Task: estimate the r2SCAN+rVV10 result for Ag₂PbHgCl₆ (R3).
Answer: band centre from the valence band top (filled shells, Hg 5d) -6.20 eV, electrons per atom (filled shells, Cl 3p) 5.6 and band centre from the valence band top (filled shells, Cl 3p) -2.87 eV

Task: estimate the r2SCAN+rVV10 result for Ba₄Ga₄SnSe₁₂ (P-42₁c).
Answer: band centre from the valence band top (filled shells, Sn 5s) -7.94 eV, electrons per atom (filled shells, Sn 5p) 2.0, electrons per atom (filled shells, Se 4p) 4.8 and band centre from the valence band top (filled shells, Se 4p) -1.81 eV

Q: What does r2SCAN+rVV10 give for Cs3LiCe2Se6 (C2/m)?
A: The band centre from the valence band top (filled shells, Se 4p) is -0.99 eV.

Q: What does r2SCAN+rVV10 give for Cs₂TaSI₅ (I4mm)?
A: The band centre from the valence band top (filled shells, I 5p) is -1.80 eV.

Q: What does r2SCAN+rVV10 give for CaCdInCl₅ (C2/c)?
A: The band centre from the valence band top (filled shells, Cl 3p) is -2.49 eV.

Q: What does r2SCAN+rVV10 give for K2TlSbI6 (R3)?
A: The band centre from the valence band top (filled shells, Sb 5s) is -8.63 eV, the electrons per atom (filled shells, Sb 5p) is 2.4, the electrons per atom (filled shells, I 5p) is 5.4 and the band centre from the valence band top (filled shells, I 5p) is -1.98 eV.

Q: What does DFT (r2SCAN) give for AgBi₃S₅ (C2/m)?
A: The band centre from the valence band top (filled shells, S 3p) is -2.88 eV.

Task: estimate the r2SCAN+rVV10 result for K₂LiNp₂S₆ (C2/m).
Answer: band centre from the valence band top (filled shells, S 3p) -2.09 eV

Task: estimate the r2SCAN+rVV10 result for Ba₂BeNpS₅ (Cmc2₁).
Answer: band centre from the valence band top (filled shells, S 3p) -1.83 eV

Q: What does r2SCAN+rVV10 give for Hg₃ZrS₂Cl₆ (P-3m1)?
A: The band centre from the valence band top (filled shells, Cl 3p) is -1.64 eV.

Q: What does r2SCAN+rVV10 give for Tl₂ScNpS₄ (P2/m)?
A: The band centre from the valence band top (filled shells, Np 5f) is -0.92 eV, the electrons per atom (filled shells, S 3p) is 4.6 and the band centre from the valence band top (filled shells, S 3p) is -3.66 eV.

Q: What does r2SCAN+rVV10 give for CsCeAgSe3 (P21/m)?
A: The band centre from the valence band top (filled shells, Ce 4f) is -1.15 eV, the electrons per atom (filled shells, Se 4p) is 4.6 and the band centre from the valence band top (filled shells, Se 4p) is -2.05 eV.

Task: estimate the DFT (r2SCAN) result for Ra₂Cu₂NpS₅ (C2/m).
Answer: band centre from the valence band top (filled shells, S 3p) -2.95 eV

Task: estimate the r2SCAN+rVV10 result for Cs3InSb2 (Ibam).
Answer: band centre from the valence band top (filled shells, Sb 5s) -8.02 eV, electrons per atom (filled shells, Sb 5p) 4.2 and band centre from the valence band top (filled shells, Sb 5p) -1.03 eV

Q: What does r2SCAN+rVV10 give for Ag2TeSe2S (Cmc21)?
A: The band centre from the valence band top (filled shells, Se 4p) is -2.75 eV, the electrons per atom (filled shells, S 3p) is 4.7 and the band centre from the valence band top (filled shells, S 3p) is -2.92 eV.

Task: estimate the r2SCAN+rVV10 result for LiTlIBr (P6₃mc).
Answer: band centre from the valence band top (filled shells, Br 4p) -1.69 eV

Q: What does r2SCAN+U+rVV10 give for UTiCl₆ (C2/m)?
A: The band centre from the valence band top (filled shells, Cl 3p) is -3.95 eV.

Task: estimate the r2SCAN+rVV10 result for Cd₂As₃I (C2/c).
Answer: band centre from the valence band top (filled shells, I 5p) -2.51 eV

Q: What does r2SCAN+rVV10 give for Rb2CeTe3 (C2/m)?
A: The band centre from the valence band top (filled shells, Te 5s) is -9.32 eV, the electrons per atom (filled shells, Te 5p) is 4.7 and the band centre from the valence band top (filled shells, Te 5p) is -0.90 eV.

Q: What does r2SCAN+rVV10 give for Li₂HgSnSe₄ (I-42m)?
A: The band centre from the valence band top (filled shells, Se 4p) is -1.70 eV.

Task: estimate the r2SCAN+U+rVV10 result for Na2TlMnCl6 (R3).
Answer: band centre from the valence band top (filled shells, Cl 3p) -2.66 eV

Task: estimate the r2SCAN+rVV10 result for K2Sn3Br8 (C2/m).
Answer: band centre from the valence band top (filled shells, Br 4p) -2.17 eV

Task: estimate the r2SCAN+rVV10 result for Tl₃ZnBr₅ (I4/mcm).
Answer: band centre from the valence band top (filled shells, Br 4p) -1.81 eV

Q: What does r2SCAN+rVV10 give for K2CuNbS4 (Fddd)?
A: The band centre from the valence band top (filled shells, S 3p) is -2.79 eV.

Q: What does DFT (r2SCAN) give for TlMnAs₃S₆ (P31c)?
A: The band centre from the valence band top (filled shells, As 4s) is -10.74 eV, the electrons per atom (filled shells, As 4p) is 2.7, the electrons per atom (filled shells, S 3p) is 4.5 and the band centre from the valence band top (filled shells, S 3p) is -3.02 eV.

Task: estimate the r2SCAN+rVV10 result for Rb₂CaCe₂Se₆ (C2/m).
Answer: band centre from the valence band top (filled shells, Se 4p) -1.02 eV

Task: estimate the r2SCAN+U result for CsHgUBr6 (P-31c).
Answer: band centre from the valence band top (filled shells, U 5f) -1.73 eV, electrons per atom (filled shells, Br 4p) 5.3 and band centre from the valence band top (filled shells, Br 4p) -2.29 eV

Task: estimate the r2SCAN+rVV10 result for Rb₂Au₂ZrSe₄ (C222).
Answer: band centre from the valence band top (filled shells, Se 4p) -2.60 eV

Task: estimate the r2SCAN+rVV10 result for BaHfTe₃ (Pnma).
Answer: band centre from the valence band top (filled shells, Te 5p) -2.54 eV

Task: estimate the r2SCAN+rVV10 result for LiAgPbI4 (Imma).
Answer: band centre from the valence band top (filled shells, I 5p) -1.72 eV

Q: What does r2SCAN+rVV10 give for KBiHgBr₆ (P312)?
A: The band centre from the valence band top (filled shells, Hg 5d) is -5.32 eV, the electrons per atom (filled shells, Br 4p) is 5.5 and the band centre from the valence band top (filled shells, Br 4p) is -1.27 eV.

Task: estimate the r2SCAN+rVV10 result for KBe₂GaCl₆ (C2/c).
Answer: band centre from the valence band top (filled shells, Cl 3p) -1.63 eV